Calculated properties

- wurtzite ZnO (0001) slab model (space group P63mc, 6 cation layers, no substrate), adsorption of OH⁻ at the positive polar face and H⁺ at the opposite face, each at an areal density of 2 per 36 Å², 2×2 cell: PBEsol on r2SCAN+rVV10 geometries (remark: not checked against measurements) surface energy (mean of both faces, relative to the crystal and free H2O at 0 K) 0.5 J/m2, energy relative to the bulk wurtzite (P63mc) phase and free H2O at 0 K 86.9 meV per cation
- unsupported 3-cation-layer HfO2 (101) slab cleaved from the tetragonal P42/nmc phase, pristine surface, indexed using lattice parameters 3.6, 3.6 and 5.2 Å: PBEsol on r2SCAN+rVV10 geometries (remark: not checked against measurements; it may have no barrier to the lower form; only metastable) surface energy (mean of both faces) 1.2 J/m2, energy relative to the bulk monoclinic (P21/c) phase 707.6 meV per cation, magnitude of the difference between its faces' vacuum levels 0.00 eV
- free-standing (100) slab of nonpolar orthorhombic (Pbcn) Hf0.5Zr0.5O2 with 6 cation layers, pristine surface, alternating planes of hafnium and zirconium, indexed using lattice parameters 4.9, 5.7 and 5.2 Å: LDA on r2SCAN+rVV10 geometries (remark: not checked against measurements; it may have no barrier to the lower form; only metastable) surface energy (mean of both faces) 2.1 J/m2, energy relative to the bulk monoclinic (P21/c) phase 829.6 meV per cation, magnitude of the difference between its faces' vacuum levels 0.00 eV
- isolated slab with 5 metal-atom layers built from bulk antipolar Pbca ZrO2 in the (211) orientation, ε_∥ = +3% (biaxial), both faces clean, (hkl) in the 10.1 × 5.3 × 5.1 Å setting: r2SCAN on r2SCAN+rVV10 geometries (remark: not checked against measurements; it may have no barrier to the lower form; only metastable) surface energy (mean of both faces, relative to the equally strained crystal) 1.3 J/m2, energy relative to the bulk monoclinic (P21/c) phase without strain 492.1 meV per cation, magnitude of the difference between its faces' vacuum levels 0.00 eV
- cubic TiN (Fm-3m, No. 225), (7 11 9)-oriented surface, unreconstructed, vicinal to N-terminated (111), lowest-energy edge termination in PBEsol at midway chemical potentials, least-coordinated atom N (3 neighbours), 1 N atom per period fewer than bulk plus terraces: RPBE on rescaled PBEsol geometries (remark: not checked against measurements; a single point with large forces left, so relaxing it would change the energy) surface energy (chemical potentials midway between the pure elements' limits) 2.5 J/m2